Calculated properties

## Cr3Si-type AlMo3
LAK results
remark: not checked against measurements
SF, summed over both spins: 21.8 Å⁻²
vF (Fermi-surface average): 5.17 ×10⁵ m/s
g(EF), electronic density of states per atom at the Fermi level: 0.443 states/(eV atom)